initially unpassivated tungsten (110) surface with bromine adsorbed to an areal density of 4.7 atoms/nm², 0.85 nm² cell by r2SCAN+rVV10 (remark: this method missed its lab check on level shifts) → work function 4.30 eV, change in work function from the unmodified surface -0.63 eV
wet-etch scission of the Si-N bond in the silicon oxynitride cluster Si(OSiH3)(NH2)2-NHSiH3 by 2 × HF, 3 further explicit waters, etchant at 1 mol/L, its parts already together, associative path by ωB97M-V/SMD//B3LYP-D4 (remark: this method missed its lab check) → Gibbs energy of the reactant complex relative to the separated reactants (25 °C) -3.2 kJ/mol, Gibbs energy of the first transition state relative to the separated reactants (Si-F forms, 25 °C) 5.5 kJ/mol, Gibbs energy of the first intermediate relative to the separated reactants (adduct, 25 °C) -43.2 kJ/mol, Gibbs energy of the second transition state relative to the separated reactants (2 H transfers, 25 °C) -37.5 kJ/mol, Gibbs energy of the second intermediate relative to the separated reactants (adduct, 25 °C) -62.9 kJ/mol, Gibbs energy of the third transition state relative to the separated reactants (Si-O forms, 25 °C) -38.9 kJ/mol
Ni2Si in Pnma, interstitial aluminum diffusion, axes b < a < c by RPBE on r2SCAN geometries (remark: not checked against measurements) → migration barrier (along [010]) 1.06 eV, migration barrier (within the (100) plane) 1.23 eV, migration barrier (in all three dimensions) 1.40 eV, solution energy at the highest saddle (against bulk Al) 3.78 eV
CdI2-type bilayer ZnCl2, parallel layers, stacking AbC AbC, sites lettered from the bottom, anions in capitals by DFT-LDA (remark: not checked against measurements) → valence band maximum relative to the vacuum above -7.782 eV, conduction band minimum relative to the vacuum above -3.333 eV
a single Co adatom on two layers of pseudomorphic Rh on Cu(111) by RPBE (remark: not checked against measurements; probably depends on the cell's size; the added element's arrangement is assumed) → hopping diffusion barrier in the easiest direction 0.143 eV, hopping diffusion barrier in the second easiest direction 0.143 eV
amorphous Ga2O3, O atom (of those within 4 Å) whose 1s level changes most at an O vacancy holding one H (charge -1; with two electrons trapped on metals) by LAK ΔSCF on r2SCAN geometries (remark: not checked against measurements; a learned potential made the glass; without the cell's charged background, about 0.2 eV higher per unit of positive charge; some sites aren't minima in HSE06; some sites include a lasting rearrangement of the glass) → core-level O 1s binding-energy shift (relative to its element's mean in the defect-free film, mean over 27 sites) -0.35 eV, core-level O 1s binding-energy shift (relative to its element's mean in the defect-free film, lowest of 27 sites) -1.17 eV, core-level O 1s binding-energy shift (relative to its element's mean in the defect-free film, highest of 27 sites) 0.66 eV, core-level O 1s binding-energy shift (relative to its element's mean in the defect-free film, mean over the 4 sites where it's bonded to 2 Ga) -0.77 eV, core-level O 1s binding-energy shift (relative to its element's mean in the defect-free film, mean over the 22 sites where it's bonded to 3 Ga) -0.32 eV
[Pb(NH3)2(H2O)3]²⁺(aq) ⇌ [Pb(NH3)2(OH)(H2O)2]⁺(aq) + H⁺(aq) by PBE0-D3(BJ)/SMD//B3LYP-D4 with 12 explicit outer waters (remark: the same calculation in ωB97M-V/SMD missed its lab check; the method's mean absolute error on like measurements is 2.2 log units) → pKa at 25 °C 6.0
HfZrO4 in Pc, N on O's site next to N on O's site, polar orthorhombic phase, Hf and Zr in alternate (001) planes, charge +1, spin 1/2, on the O site with 1 Hf and 2 Zr at a mean 2.11 Å and the O site with 1 Hf and 2 Zr at a mean 2.11 Å, about C1 symmetry, nucleus: Hf with 6 O at 2.05 to 2.23 Å and 2 N at 2.16 to 2.90 Å, 2.16 Å from the atom with the most spin by DD-PBE0 on HSE06 geometries → net spin on the atom (in its Voronoi cell) 0.003 electrons
splitting of adsorbed SiF4 into adsorbed SiF3 and one F adatom on the Si-terminated (112) face of tetragonal WSi2 precovered with fluorine at an areal density of 9.6 atoms/nm², 1.24 nm² cell by harmonic transition-state theory on RPBE//rev-vdW-DF2 (remark: the surface itself rearranges; the layer rearranges into a higher form than its reference, and a lower one may exist; an adsorbed state may be short-lived; may include a further rebuilding of the surface) → log10 of the backward rate constant in s⁻¹ (300 °C, per site at unit coverages) -0.2
interstitial V in amorphous Ru80P20, relaxed from the largest voids, mean over sites by PBEsol on r2SCAN geometries (remark: the same calculation in r2SCAN missed its lab check; a learned potential made the glass; single hops understate the barrier to diffusion) → barrier of the easiest single hop 1.16 eV
4H-CSi in P63mc, iridium at the silicon position (Ir_{Si}), 4H polytype, charge -1, spin 1, on the hexagonal site of Si, about Cs symmetry, nucleus: Si with 4 C at 1.85 to 1.90 Å, 3.08 Å from the atom with the most spin, mean of 2 alike by r2SCAN on HSE06 geometries (remark: the ground state is unsure) → net spin on the atom (in its Voronoi cell) 0.037 electrons
oxygen vacancy near the a-La2O3/a-SiO2 interface, 5.9 Å into the amorphous SiO2 from interface 1, total charge 0, reaction: Si-Si + H2 → Si-H + H-Si by r2SCAN meta-GGA (remark: one path at one site in one model; not checked against measurements) → energy of the initial state relative to the neutral site alone and H2 in the gas -0.06 eV, energy of the transition state relative to the neutral site alone and H2 in the gas 1.90 eV, energy of the final state relative to the neutral site alone and H2 in the gas -0.72 eV
CHCCHCHCO(a) → CHCCHCHC(a) + O(a) on the Ir(100) facet by harmonic transition-state theory on rev-vdW-DF2 (remark: this method missed its lab check on barriers) → log10 of the forward rate constant in s⁻¹ (200 °C) 4.5, log10 of the forward rate constant in s⁻¹ (300 °C) 6.0, log10 of the forward rate constant in s⁻¹ (400 °C) 7.0, log10 of the backward rate constant in s⁻¹ (300 °C, per site at unit coverages) 7.1
zinc-blende Si0.5Ge0.5 in F-43m, vacancy–vacancy complex (V_{Ge}–V_{Ge}), an ordered alloy, net spin 0 μB at charge 0 and 1 μB at charge -1 by r2SCAN meta-GGA (remark: the same atoms are lower as another defect; the spin is unsure; may be a broken-symmetry spin state; other motions may carry the capture; such barriers missed their lab check, and real ones can be far lower) → Marcus capture barrier (electron capture at charge 0) 0.43 eV
aqueous [WF5(H2O)] + e⁻ = [WF5(H2O)]⁻ by r2SCAN-D4/SMD//B3LYP-D4 with no outer waters and a literature proton hydration energy (remark: the same calculation in ωB97M-V/SMD missed its lab check; the method's mean absolute error on like measurements is 0.26 V) → standard reduction potential vs SHE -0.43 V
MFM capacitor at V = 0 (film: Pca21 Hf0.5Zr0.5O2 (001), both electrodes: W (110)), 8 cation planes thick, ordered alloy, bcc W strained to fit the film, single domain, polarization counted from cubic fluorite, with Si in place of all the outermost cations at its top interface, at the bottom electrode by RPBE on r2SCAN+rVV10 geometries (remark: the same calculation in r2SCAN+rVV10 missed its lab check; an interface reacted; includes any change in the interface's bonding) → change in the electron barrier on polarization switching (pointing away from the electrode minus toward it) -0.53 eV
reaction AlH3(N(CH3)3)* → AlH3* + N(CH3)3* on Al-terminated θ-CuAl2(001) precovered with 3.3 (Cp) per nm², 1.83 nm² cell by RPBE//rev-vdW-DF2 (remark: the barrier may be far too high, as the path may not begin at the reactant's lowest pose; the saddle has no imaginary mode on a rigid slab; the surface itself rearranges; the layer rearranges into a higher form than its reference, and a lower one may exist; the search may have missed a lower arrangement of the layer; the clean surface's cell may differ in width) → energy of the transition state less that on the clean surface, both relative to the gas 1.89 eV
amorphous In-Zn-O with In:Zn = 1:5, O atom (bonded to 4 Zn; 3.86 Å from the defect) at an O vacancy (charge +2; the missing O was bonded to 4 Zn; nearest metals Zn at 1.9 Å, Zn at 2.2 Å, Zn at 2.5 Å, Zn at 2.5 Å and Zn at 3.3 Å) by HSE06 on r2SCAN geometries (remark: such values missed their lab check; a learned potential made the glass) → quadrupole coupling C_Q of ¹⁷O 4.18 MHz
Ge in Fd-3m, C_i at the 30° Shockley partial, Burgers vector 1/6⟨112⟩, line along ⟨110⟩, glide plane (111), core structure: glide set, with its core atoms paired along the line, one defect per 16.1 Å of line by dielectric-dependent r2SCAN hybrid on r2SCAN geometries (remark: the same calculation in r2SCAN missed its lab check in Si; an electronic state is unsure) → binding energy to the dislocation (positive if they attract, Fermi level at mid-gap, charge -1 at the core and 0 in the bulk) 1.76 eV
the reaction EtCpH* → (EtCp)* + H* on Al-terminated Ni2Al3(10-11), EtCpH: 1-ethylcyclopentadiene by harmonic transition-state theory on rev-vdW-DF2 (remark: this method missed its lab check on barriers) → log10 of the forward rate constant in s⁻¹ (200 °C) 8.5, log10 of the forward rate constant in s⁻¹ (300 °C) 9.4, log10 of the forward rate constant in s⁻¹ (400 °C) 10.1, log10 of the backward rate constant in s⁻¹ (300 °C, per site at unit coverages) 5.6, log10 of the reaction probability per collision from the gas (300 °C) 0.0
Si3H8* → SiH3SiH2SiH2* + H* step on Si-terminated NbSi2(10-12) at a CH3 precoverage of 7.8 nm⁻², 1.53 nm² cell by rev-vdW-DF2 (remark: the surface itself rearranges; may include a further rebuilding of the surface; getting through the layer probably has a higher barrier) → Si-H distance in the transition state (breaking bond) 2.05 Å, magnitude of the transition state's imaginary frequency (rigid slab) 316 cm-1, net Bader charge on the adsorbate in the transition state -0.62 e, zero-point correction to the forward barrier -0.06 eV
aqueous cleavage of the Si-Ge bond of Si(OH)2-Ge on an edge of a ten-atom cage cut from silicon and capped with H, as on a (100) face, with Si elsewhere (a cluster model of SiGe) by HF, 3 further explicit waters, etchant at 1 mol/L, associative path by ωB97M-V/C-PCM//B3LYP-D4 (remark: this method missed its lab check; the change with temperature is unreliable; ωB97M-V's barriers for Ge and SiGe are far above those from measured etch rates) → log10 of the Eyring rate per bond in s⁻¹ (80 °C, 1 mol/L of etchant) 2.0
gas-phase reaction LaCp2(nPr) → LaCp2 + nPr by ωB97M-V//PBE0-D3(BJ) (remark: not checked against measurements) → Gibbs energy of reaction at 700 K and 1 bar 129 kJ/mol
a-In–Ga–Zn–O with cation ratio In:Ga:Zn = 2:1:1, O atom (neighbours Ga at 1.84 Å (which has 4 O), In at 2.12 Å (4 O), In at 2.18 Å (5 O); 3.22 Å from the defect) at an O vacancy with one H 2.3 Å away (charge 0; as H on metal; the missing O was bonded to 4 In; the metals nearest to the vacant site are In at 1.9 Å, In at 2.3 Å, In at 2.6 Å, In at 2.8 Å and In at 3.5 Å) by r2SCAN meta-GGA (remark: a learned potential made the glass; this form is never the stable one in HSE06) → net s spin on the atom (in its PAW sphere) 0.007 electrons, net p spin on the atom (in its PAW sphere) 0.049 electrons